At the HSEsol level, CsMgSb [P63/mmc] shows an average volume per atom of 39.6 Å³/atom.

According to r2SCAN meta-GGA, GdPt₂Al intermetallic [Pnma, No. 62] has an average volume per atom of 18.5 Å³/atom.

According to r²SCAN+rVV10, Tl2NiTe2 [Pbam] has an average volume per atom of 27.7 Å³/atom.

At the r2SCAN meta-GGA level, LiGdCuI5 [Cc] shows an average volume per atom of 37.1 Å³/atom.

According to HSE06 hybrid DFT, Na2Pt3S4 [R-3m] has an average volume per atom of 23.6 Å³/atom.

According to r2SCAN meta-GGA, the cesium indium bromide CsInBr₂ [Amm2, No. 38] has an average volume per atom of 37.7 Å³/atom.

At the HSE06 hybrid DFT level, the rubidium platinum selenide Rb₂Pt₃Se₄ [Fmmm, No. 69] shows an average volume per atom of 28.6 Å³/atom.

According to r²SCAN+rVV10, Cs₂SrBr₂Cl₂ [I2₁2₁2₁, No. 24] has an average volume per atom of 36.1 Å³/atom.